Task: estimate the r2SCAN meta-GGA result for Al2Ba3Se6 (I4/mmm).
Answer: density of states within about 0.4 eV of the Fermi energy 0.101 states/eV per atom

Q: What does r2SCAN+D3(BJ) give for Pt5SSe8Te (P3m1) (-1% biaxial strain in the (0001) plane) (remark: doubtful)?
A: The density of states within about 0.4 eV of the Fermi energy is 0.247 states/eV per atom.

Task: estimate the r2SCAN+SOC result for Ti7P3 (P63mc).
Answer: density of states within about 0.4 eV of the Fermi energy 0.870 states/eV per atom

Task: estimate the BLYP result for Ni8IrTa2 (C2/m) (+1.5% biaxial strain in the (001) plane).
Answer: density of states within about 0.4 eV of the Fermi energy 1.009 states/eV per atom

Q: What does DFT-LDA give for Y2Zn17 (R-3m)?
A: The density of states within about 0.4 eV of the Fermi energy is 0.244 states/eV per atom.

Task: estimate the r2SCAN meta-GGA result for TiVS2 (P312).
Answer: density of states within about 0.4 eV of the Fermi energy 0.725 states/eV per atom and energy per atom referenced to the P-31m atomic arrangement -3.668 meV per atom

Task: estimate the r2SCAN meta-GGA result for Pt3Mn3Fe (P1).
Answer: density of states within about 0.4 eV of the Fermi energy 0.695 states/eV per atom and highest spin magnetic moment among all atomic sites 3.837 μB

Q: What does DFT (PBEsol) give for Bi2PtNiO8 (P2/m) (remark: doubtful: the average over energy may be far from the value at the Fermi level itself, and can even change the other way)?
A: The density of states within about 0.4 eV of the Fermi energy is 0.369 states/eV per atom.

Task: estimate the DFT-LDA result for PdCuCo10 (P-6m2).
Answer: density of states within about 0.4 eV of the Fermi energy 1.052 states/eV per atom, spin polarisation near the Fermi level -37.42 % and highest spin magnetic moment among all atomic sites 1.683 μB

Q: What does rev-vdW-DF2 give for SbSe (P-3m1) (on the lattice of SbTe)?
A: The density of states within about 0.4 eV of the Fermi energy is 0.276 states/eV per atom.

Q: What does TPSS give for Mn2B (Fddd) (+3% biaxial strain in the (100) plane)?
A: The density of states within about 0.4 eV of the Fermi energy is 1.097 states/eV per atom.

Task: estimate the r2SCAN meta-GGA result for PdNi11Nb2Ca2 (I4/mmm).
Answer: density of states within about 0.4 eV of the Fermi energy 0.790 states/eV per atom

Task: estimate the DFT (PBEsol) result for Ga2AlCu3Te6 (Cm) (Cm order with 33% unlike pairs).
Answer: density of states within about 0.4 eV of the Fermi energy 0.285 states/eV per atom and energy per atom referenced to the P31m atomic arrangement 7.816 meV per atom

Task: estimate the r2SCAN-L result for Mn2LaSi2N (Cmmm).
Answer: density of states within about 0.4 eV of the Fermi energy 0.560 states/eV per atom and highest spin magnetic moment among all atomic sites 2.305 μB

Q: What does DFT (PBEsol) give for GaCr (Pm-3m) (-0.8% uniaxial strain along [111])?
A: The density of states within about 0.4 eV of the Fermi energy is 0.937 states/eV per atom, the highest spin magnetic moment among all atomic sites is 2.584 μB, the total energy per atom referenced to zero strain is 0.598 meV per atom and the uniaxial stress σ (positive in tension) is -1.577 GPa.

Task: estimate the HSE06+D3(BJ) result for ordered PtSe1.2Te0.8 (P-3m1) (+1.5% uniaxial strain along [1-100]).
Answer: density of states within about 0.4 eV of the Fermi energy 0.272 states/eV per atom